Computed values

Crystal; Space group; System; Theory; Result
YRuO4; P21/c; (001) surface, 10.8 Å film; DFT-PBEsol; surface energy σ 1.1 J m-2
Ta5Rh4Pd; No. 123; (101) surface, slab thickness = 5.6 Å; DFT-r2SCAN; surface energy σ 2.7 J m-2
H6Cd2SeSBr6; No. 1; -; r²SCAN+D3(BJ); CBM effective mass 0.31 m_0
BaMg6Ag2; No. 123; Mg-site In (site 2 of 3), 2.08% In-doped; DFT-PBEsol; density of states within about 0.4 eV of the Fermi energy 0.498 states/eV per atom